Calculated properties

crystal  space group  system  method  remark  result
CH2CO(ads) → CH2(ads) + CO(ads) on Ni(111)  -  -  harmonic transition-state theory on RPBE//rev-vdW-DF2  -  log10 k_fwd (s⁻¹) at 200 °C 11.1; log10 k_fwd (s⁻¹) at 300 °C 11.5; log10 k_fwd (s⁻¹) at 400 °C 11.8; log10 of the reverse reaction rate per site in s⁻¹ at unit coverages and 300 °C 2.2; log10 of the reactive uptake coefficient per gas-surface collision at T = 300 °C -2.8
HfZrO4  Cmmm  point defect P_Zr, chemical potentials referenced to the elemental phases  HSE06 hybrid DFT  a hybrid suits this metal reservoir poorly; not checked against measurements  formation energy with the Fermi level at midgap 6.35 eV; defect charge state q (E_F at midgap) 1 e; ΔE_f(q = +1) with the Fermi energy at the VBM 3.69 eV; ΔE_f(q = -1) with the Fermi energy at the VBM 10.88 eV
polar orthorhombic ZrO2 (space group Pca2_1) with 12.5% of the cations replaced by Al and 12.5% by Nb  -  zero external stress, one Zr24Al4Nb4O64 SQS supercell, one domain, index 1 for the long axis and 3 for the polar axis, pointing along P relative to fluorite  r²SCAN+rVV10  -  frozen-ion piezoelectric stress coefficient e33 0.53 C m⁻²; internal-strain part of the piezoelectric stress constant e33 -2.36 C m⁻²; C33 (clamped-ion) 440 GPa
bilayer of MoSSe (S-Mo-Se from the bottom) in AbA AbA stacking  -  sites labeled bottom to top, uppercase for anions and lowercase for cations  optB86b-vdW  not checked against measurements  electrostatic potential difference (vacuum above minus vacuum below) 1432.5 mV
substitutional N on the O site in amorphous Ga-Zn-O (Ga:Zn = 1:1)  -  oxygen site, original nearest neighbors: Ga 1.83 Å, Zn 1.97 Å, Zn 2.07 Å, Zn 2.31 Å  HISS  a learned potential made the glass; not checked against measurements, and a related check on crystals missed; a single hole may be bound too weakly; one site in one model  (0/+) charge transition level below the CBM 2.02 eV; (-/0) charge transition level below the CBM 1.44 eV; (0/+) charge transition level above the VBM 1.74 eV; (-/0) charge transition level above the VBM 2.32 eV
C impurity at the bcc W Σ9 (114)[1-10] symmetric tilt GB  -  areal solute density 1.17 atoms/nm²  DFT (PBEsol)  the same calculation in r2SCAN missed its lab check  E_seg at the most stable site (reference: most stable site in bulk W, negative = bound) -3.19 eV
4L-WSe2 in the AbA-BcB-CbC-AcA configuration  -  sites labeled bottom to top, uppercase for anions and lowercase for cations  r²SCAN+rVV10  -  interplanar spacing across the van der Waals gap between layers 1 and 2 from the bottom 3.278 Å; interplanar spacing across the van der Waals gap between layers 2 and 3 from the bottom 3.259 Å; interplanar spacing across the van der Waals gap between layers 3 and 4 from the bottom 3.278 Å
m-HfO2(-111) fluorinated to 18.3 F per nm²  -  reaction Hf* + F* + Al(CH3)3(g) → Hf(CH3)* + AlF(CH3)2(g) at a top Hf atom (originally bonded to already come out onto the surface, 6.3 Å from its site, and has 6 F), reconstructed surface, 1.31 nm² cell  rev-vdW-DF2//r²SCAN+rVV10  not checked against measurements; the surface has many rebuilt forms, and lower ones may exist; the surface is metastable, as it has a lower form  reaction energy of the ligand's uptake 0.22 eV
Ti(OH)3-OTi(OH)3 (TiO2 cluster model) + Cl⁻ at TS1 of aqueous Ti-O bond cleavage  -  3 further explicit waters, etchant at 1 mol/L, a path on which the metal first binds the new group; at this point: Ti-Cl forms  ωB97M-V/SMD//B3LYP-D4  -  Ti–O(leaving group) Wiberg bond index 0.62; IAO charge on the central Ti atom 1.50 e; leaving O atom charge (IAO) -0.79 e; WBI(Ti–Cl, forming) 0.12
amorphous InGaZnO4 of low density (5.24 g/cm³)  -  Ga atom (neighbours O at 1.80, 1.82 and 1.84 Å; H at 1.70 Å; nearest metal Ga at 3.11 Å; 1.7 Å from the defect) at an O vacancy holding one H (charge +1; as H on metal; the missing O was bonded to 2 Ga and 2 Zn; nearest metals Ga at 1.8 Å, Ga at 1.9 Å, Zn at 2.6 Å, Zn at 3.3 Å and Zn at 3.6 Å)  r²SCAN ΔSCF  not checked against measurements; a learned potential made the glass; without the cell's charged background, about 0.2 eV higher per unit of positive charge  Ga 2p XPS binding energy shift vs. the mean over Ga atoms in the defect-free film 0.33 eV
electron-impact ion-pair formation from gas-phase SiH(OH)3 yielding SiH(OH)2⁺ and OH⁻  -  -  B2GP-PLYP-D3(BJ)//ωB97X-D3(BJ)  not checked against measurements  thermochemical onset at 0 K 10.80 eV
NiSi  Pnma  randomly placed C atoms on Si sites, 3.1 per 100 lattice sites, or 6% of the Si sites  DFT (PBEsol)  -  density of states at the Fermi level 0.28 states/(eV atom)